Computed values

amorphous 2:1:2 indium-gallium-zinc oxide, O atom (bonded to 1 In, 2 Ga and 1 Zn; 3.92 Å from the defect) at interstitial H (charge +1; as a hydroxyl; nearest metals Zn at 2.5 Å, Zn at 2.6 Å, In at 2.8 Å, In at 2.8 Å and In at 3.2 Å) | HSE06 on r2SCAN geometries (remark: such values missed their lab check; a learned potential made the glass; includes a lasting rearrangement of the glass) | ¹⁷O quadrupolar coupling constant C_Q 2.23 MHz
(Ga, P) co-doped anatase TiO2 (1 Ga_Ti + 1 P_Ti in 16 f.u.), lowest arrangement found, stress-free | HSE06 on r2SCAN+rVV10 geometries (remark: the same calculation in r2SCAN+rVV10 missed its lab check; the rutile cell can't hold a distortion that may lower it; these methods wrongly put other TiO2 phases below rutile) | total energy referenced to the rutile polymorph -82.2 meV per formula unit